Crystal, Symmetry, Method, Resistivity ρ at 300 K [uOhm cm]
DyGaAl, P63/mmc, DFT-r2SCAN, 24.9